First-principles data

[HSE06] cubic CoAu3 intermetallic (space group Pm-3m), keeping the CoPt3 lattice (remark: doubtful: the run may have ended in a false, metastable or unconverged electronic or spin state): B_0 = 271 GPa
[SevenNet-l3i5 (machine-learned potential)] In4CO4 (space group Cmc21): B_0 = 68 GPa
[PBEsol] tetragonal EuCu2Ga2 intermetallic (space group P4/nmm): B_0 = 85 GPa
[PBEsol] KTlBiH (space group P3m1): B_0 = 18 GPa
[MACE-MPA-0 (machine-learned potential)] monoclinic TiZn2Al5 intermetallic (space group C2/m) (remark: doubtful): B_0 = 89 GPa
[SevenNet-l3i5 (machine-learned potential)] orthorhombic RuRh4Ni intermetallic (space group Amm2): B_0 = 238 GPa
[r²SCAN] tetragonal Sc3Cu2Li intermetallic (space group P4/mmm), keeping the Sc3Cu2Zn lattice: B_0 = 74 GPa
[MACE-MPA-0 (machine-learned potential)] monoclinic Rh3Pt2Ni intermetallic (space group C2/m): B_0 = 253 GPa
[SevenNet-0 (machine-learned potential)] Mg5MnPt6 (space group Immm) (remark: not the ground state): B_0 = 140 GPa
[WC] tetragonal Nb2TaAl intermetallic (space group P4/mmm): B_0 = 173 GPa
[MACE-MPA-0 (machine-learned potential)] MoPt3 (space group Pm-3m): B_0 = 273 GPa
[r²SCAN] tetragonal ordered Mg0.5Cd0.5S (space group P-4m2): B_0 = 61 GPa
[PET-OMat-S (machine-learned potential)] tetragonal LaCu4Sn2 intermetallic (space group I4/mcm), keeping the SrCu4Sn2 lattice: B_0 = 80 GPa
[N12] tetragonal ordered ZnS0.75Se0.25 (space group P-4m2): B_0 = 75 GPa
[r²SCAN] cubic beryllium copper sulfide (BeCu3S4) (space group P-43m): B_0 = 93 GPa
[r²SCAN] tetragonal ordered Cd0.8Mg0.2S (space group I-4m2): B_0 = 61 GPa